First-principles data

Crystal; Symmetry; System; Theory; Result
NaTh2ScBi4; R-3m; -; DFT (r2SCAN); formation energy -0.70 eV per atom
CsInH4; R3m; start: r²SCAN; GW (G0W0 from r2SCAN); calculated band gap 7.19 eV